DFT results

According to LDA, Ru-site Fe in cubic ZnCoRuTa (space group #216) (1 of 8 replaced) has a DOS within ~0.4 eV of E_F of 0.331 states/eV per atom.